Simulation summary

- LuBi2O4I in P4/mmm: GGA-PBE rigidity modulus 37 GPa, Young's modulus E 93 GPa
- Pd4CuHg2Sn in P4/mmm: r²SCAN rigidity modulus 33 GPa, Young's modulus E 92 GPa
- cubic caesium antimonide: r2SCAN+rVV10 rigidity modulus 5.8 GPa, Young's modulus E 15.1 GPa
- EuSi in Cmcm: r²SCAN rigidity modulus 37.7 GPa, Young's modulus E 92 GPa
- Mg4NiO5 in R-3m: r2SCAN+U rigidity modulus 129 GPa, Young's modulus E 312 GPa
- LaSbTe in P4/nmm: r²SCAN rigidity modulus 29 GPa, Young's modulus E 75 GPa
- GdNbN2 in P63/mmc: r²SCAN rigidity modulus 154 GPa, Young's modulus E 381 GPa
- LaIr2Be2 in I4/mmm: r²SCAN rigidity modulus 54 GPa, Young's modulus E 138 GPa
- Na5Hf2F13 in C2/m: r²SCAN rigidity modulus 24.1 GPa, Young's modulus E 63 GPa
- HfTa2V6 in P-3m1: GGA-PBE rigidity modulus 16 GPa, Young's modulus E 46 GPa
- trirutile nickel(II) antimonate: r²SCAN rigidity modulus 102 GPa, Young's modulus E 262 GPa
- U2RuGa8 in P4/mmm: r²SCAN rigidity modulus 67 GPa, Young's modulus E 164 GPa